Simulation summary

crystal & symmetry & theory & remark & formation energy [eV/atom] \\
\hline
platinum bismuth sulfide PtBiS & P213, cubic & DFT (PBEsol) & - & -0.36 \\
beryllium zinc telluride Be3Zn4Te7 & R3m, rhombohedral & HSE06 hybrid DFT & doubtful: it includes the strain energy of another functional's geometry & -0.53 \\
Pb1 Se2 Sn3 Te2 & Cmmm, orthorhombic & SG4 & - & -0.36 \\
SrIrNiZn & R3m & r2SCAN meta-GGA & - & -0.27 \\
CoPt3 & Pm-3m & HSE06 hybrid DFT & doubtful: it includes the strain energy of another functional's geometry & -0.39 \\
copper antimonide Cu5Sb & C2/m, monoclinic & r2SCAN meta-GGA & - & 0.09 \\
Ta-Ti-Ni-Al compound TaTi2Ni3Al18 & C2, monoclinic & HSE06 hybrid DFT & - & -0.31 \\
Ta-Ti-Nb-Al compound TaTi2NbAl4 & I4/mmm, tetragonal & r2SCAN meta-GGA & - & -0.39 \\
Pt-Ag compound Pt5Ag4 & I4/mmm, tetragonal & SevenNet-0 (machine-learned potential) & - & 0.04 \\
Ca1 Cu2 Na1 S4 Y1 & P-42m, tetragonal & PET-OMAD-S (machine-learned potential) & - & -1.05 \\
zirconium arsenide Zr3As2 & Pnma, orthorhombic & r2SCAN meta-GGA & - & -1.22 \\
La-Pt-Cu compound La4PtCu3 & Pmm2, orthorhombic & r2SCAN meta-GGA & - & -0.44 \\